Calculated properties

Calculations on K2VMo5S6 [Pm] with r²SCAN+rVV10 yield a plasma frequency anisotropy ω_p,max/ω_p,mid of 10.9.
With r²SCAN+rVV10, we obtain for Ba3Ge3H2 [C2/m] a plasma frequency anisotropy ω_p,max/ω_p,mid of 9.0.
With r²SCAN+rVV10, we obtain for La6Ge2I5Br2 [C2/m, #12] a plasma frequency anisotropy ω_p,max/ω_p,mid of 1.6.
Calculations on Bi2SnAgK4 [Pma2, #28] with r²SCAN+rVV10 yield a plasma frequency anisotropy ω_p,max/ω_p,mid of 3.0.
Calculations on WNbO2Br4 [Cm, #8] with r²SCAN+rVV10 yield a plasma frequency anisotropy ω_p,max/ω_p,mid of 6.1.